First-principles data

Co4Pt3Ni3 (space group P3m1) was studied in PBEsol, where its ΔE_f equals 0.06 eV/atom.